Simulation summary

Q: What does DFT (r2SCAN) give for a NaCrF6(001) slab (space group #225) (d_slab = 8.1 Å)?
A: The maximum local spin moment is 0.878 μB.